Computed values

According to HSE06 ΔSCF on r2SCAN geometries, an In atom (neighbours O at 2.09, 2.13, 2.15, 2.24, 2.25 and 2.26 Å; nearest metal Ga at 2.89 Å; 2.22 Å from the defect) at an O vacancy (charge +2; the missing O was bonded to 3 In; nearest metals In at 2.2 Å, In at 2.3 Å, In at 2.4 Å, Zn at 2.8 Å and Ga at 3.4 Å) in a-InGaZnO4 obtained at a quenching rate of 3 K ps⁻¹ (remark: not checked against measurements; a learned potential made the glass; includes a lasting rearrangement of the glass; without the cell's charged background, about 0.2 eV higher per unit of positive charge) has an EB(In 3d) − ⟨EB(In 3d, defect-free film)⟩ of 0.01 eV.